DFT results

Within r2SCAN+rVV10, a surface Ni atom (bonded to 9 Ni, and to O of the adsorbate; 0.1 Å above the adsorbate-free surface's top heavy atom; one of 2 alike) beside the adsorbed product of the step MoO2Cl2 → MoO2Cl* + Cl* on bare Ni(111) (coverage 1.20 per nm²) (remark: the product may have lower forms) is found to have a min. Ni-Ni bond distance of 2.41 Å, a longest Ni–Ni bond of 2.57 Å and a nickel–oxygen bond distance to the adsorbate of 1.98 Å.